First-principles data

crystal & space group & case & functional & remark & result \\
\hline
TiMoS2Se2 & P3m1 & neutral Se vacancy (next to 3 Mo), 24-atom cell & GFN1-xTB (tight binding) & - & mean density of states in a window of roughly ±0.4 eV centred on E$_{F}$ 0.634 states/eV per atom \\
Ni3InBi & P-6m2 & neutral Ni-on-In antisite, 30-atom cell & DFT (LDA) & - & mean density of states in a window of roughly ±0.4 eV centred on E$_{F}$ 0.890 states/eV per atom; net spin magnetic moment per cell 0.000 μB; largest local spin magnetic moment μ$_{spin}$ 0.000 μB \\
Hf$_{4}$CN$_{2}$ & No. 139 & O at the N position (O$_{N}$), substitution level 1/10 & DFT (LDA) & - & mean density of states in a window of roughly ±0.4 eV centred on E$_{F}$ 0.412 states/eV per atom \\
Ti$_{3}$Se$_{4}$ & No. 176 & - & DFT (PBEsol) & - & mean density of states in a window of roughly ±0.4 eV centred on E$_{F}$ 0.627 states/eV per atom \\
MnP-type NiSi & - & - & DFT (PBE) & - & mean density of states in a window of roughly ±0.4 eV centred on E$_{F}$ 0.287 states/eV per atom \\
LiCo2 & P63/mmc & - & DFT (r2SCAN) & - & mean density of states in a window of roughly ±0.4 eV centred on E$_{F}$ 0.671 states/eV per atom; spin polarization ratio near the Fermi energy -64.08 %; largest local spin magnetic moment μ$_{spin}$ 1.942 μB \\
Hf$_{2}$TiCN$_{2}$ & No. 164 & neutral Hf vacancy (V$_{Hf}$), 24-atom simulation cell & DFT (PBE) & - & mean density of states in a window of roughly ±0.4 eV centred on E$_{F}$ 0.282 states/eV per atom \\
ZrSnSe$_{4}$ & No. 10 & Bi at the Se position (Bi$_{Se}$) (next to 2 Sn and 1 Zr), substitution level 1/16 & PBE+D3(BJ) & - & mean density of states in a window of roughly ±0.4 eV centred on E$_{F}$ 0.284 states/eV per atom \\
ThAl$_{2}$Pt & No. 63 & - & r2SCAN+SOC & - & mean density of states in a window of roughly ±0.4 eV centred on E$_{F}$ 0.556 states/eV per atom \\
Pd$_{2}$Ni$_{2}$SiGe$_{3}$ & No. 6 & Al at the Si position (Al$_{Si}$), substitution level 1/4 & DFT (PBEsol) & - & mean density of states in a window of roughly ±0.4 eV centred on E$_{F}$ 0.317 states/eV per atom \\
TaNbTiN3 & P-6m2 & Bi substituting for Ti (site 2 of 2), 25% Bi & rSCAN & - & mean density of states in a window of roughly ±0.4 eV centred on E$_{F}$ 0.391 states/eV per atom \\
ScBSe$_{3}$ & No. 119 & Ge at the B position (Ge$_{B}$), -1.5% biaxial strain in the (001) plane (indexed on the ordered cell), 1 in 5 & DFT (PBE) & doubtful: the average over energy may be far from the value at the Fermi level itself, and can even change the other way & mean density of states in a window of roughly ±0.4 eV centred on E$_{F}$ 0.251 states/eV per atom \\
rock-salt YBi & Fm-3m & neutral Y interstitial, 32-atom cell & DFT (PBE) & - & mean density of states in a window of roughly ±0.4 eV centred on E$_{F}$ 0.298 states/eV per atom \\
Hf$_{2}$CO & No. 166 & neutral O self-interstitial (O$_{i}$), 28-atom simulation cell & AM05 & - & mean density of states in a window of roughly ±0.4 eV centred on E$_{F}$ 0.223 states/eV per atom \\
PbSi$_{5}$Ge$_{6}$ & No. 156 & Bi at the Si position (Bi$_{Si}$) (site 3 of 5), 6.67% Bi substitution & DFT (PBE) & - & mean density of states in a window of roughly ±0.4 eV centred on E$_{F}$ 0.164 states/eV per atom \\
TaW$_{3}$Si$_{8}$ & No. 65 & - & DFT (LDA) & - & mean density of states in a window of roughly ±0.4 eV centred on E$_{F}$ 0.232 states/eV per atom \\
GaAlNAs & No. 156 & - & MS2 & - & mean density of states in a window of roughly ±0.4 eV centred on E$_{F}$ 0.087 states/eV per atom \\
TaNbB$_{4}$ & No. 71 & - & DFT (PBE) & - & mean density of states in a window of roughly ±0.4 eV centred on E$_{F}$ 0.329 states/eV per atom; direction-averaged ω$_{p}$ 8.130 eV; ρ × λ (directional average) 6.535 10⁻¹⁶ Ω m²; ΔE$_{mix}$ vs. P6/mmm TaB$_{2}$ and P6/mmm NbB$_{2}$ -5.252 meV/atom \\
Sr$_{2}$Ba$_{2}$IrRhO$_{8}$ & No. 38 & - & DFT (PBE) & - & mean density of states in a window of roughly ±0.4 eV centred on E$_{F}$ 0.418 states/eV per atom; spin polarization ratio near the Fermi energy -28.07 %; largest local spin magnetic moment μ$_{spin}$ 0.534 μB \\
NbSn2S3Se3 & P3m1 & - & optB88-vdW & - & mean density of states in a window of roughly ±0.4 eV centred on E$_{F}$ 0.243 states/eV per atom \\
MoP & P3m1 & neutral P vacancy, under +1.2% of biaxial strain in the (0001) plane, 36-atom cell & AM05 & - & mean density of states in a window of roughly ±0.4 eV centred on E$_{F}$ 0.529 states/eV per atom \\
Mg$_{2}$Ag & No. 139 & In at the Mg position (In$_{Mg}$), substitution level 1/18 & DFT (PBEsol) & doubtful & mean density of states in a window of roughly ±0.4 eV centred on E$_{F}$ 0.257 states/eV per atom \\
W$_{2}$PtAl$_{5}$ & No. 123 & Zn at the Al position (Zn$_{Al}$) (next to 8 Al and 4 W), substitution level 1/20 & DFT (PBEsol) & doubtful: the average over energy may be far from the value at the Fermi level itself, and can even change the other way & mean density of states in a window of roughly ±0.4 eV centred on E$_{F}$ 0.515 states/eV per atom \\
Ti$_{4}$Ni$_{4}$GeSi$_{3}$ & No. 6 & - & DFT (PBE) & doubtful: the average over energy may be far from the value at the Fermi level itself, and can even change the other way & mean density of states in a window of roughly ±0.4 eV centred on E$_{F}$ 0.530 states/eV per atom \\